Calculated properties

G0W0@ωB97X-D3(BJ)//ωB97X-D3(BJ) gives gaseous MoCl4(NMe2) (name: tetrachloro(dimethylamido)molybdenum) (remark: not checked against measurements) an ionization energy of occupied level 1, counted from the highest, degenerate levels grouped of 8.9 eV, an ionization energy of occupied level 2, counted from the highest, degenerate levels grouped of 10.3 eV, an ionization energy of occupied level 3, counted from the highest, degenerate levels grouped of 10.4 eV, an ionization energy of occupied level 4, counted from the highest, degenerate levels grouped of 11.0 eV, an ionization energy of occupied level 5, counted from the highest, degenerate levels grouped of 11.2 eV and an ionization energy of occupied level 6, counted from the highest, degenerate levels grouped of 11.8 eV.
G0W0@ωB97X-D3(BJ)//ωB97X-D3(BJ) predicts that gaseous In(SH)2 (name: bis(sulfanyl)indium) (remark: not checked against measurements) has an ionization energy of occupied level 1, counted from the highest, degenerate levels grouped of 8.2 eV, an ionization energy of occupied level 2, counted from the highest, degenerate levels grouped of 9.6 eV, an ionization energy of occupied level 3, counted from the highest, degenerate levels grouped of 10.1 eV, an ionization energy of occupied level 4, counted from the highest, degenerate levels grouped of 10.2 eV, an ionization energy of occupied level 5, counted from the highest, degenerate levels grouped of 10.9 eV and an ionization energy of occupied level 6, counted from the highest, degenerate levels grouped of 12.2 eV.